First-principles data

| Formula | Symmetry | System | Functional | Result |
|---|---|---|---|---|
| Hf$_{3}$InC | Pm-3m, #221 | - | r2SCAN | shear modulus G 83.1 GPa; modulus of elasticity 211 GPa |
| SrIn2As2 | P63/mmc | neutral In vacancy | r²SCAN+rVV10 | change in total cell magnetization due to one vacancy 0.00 μ_B |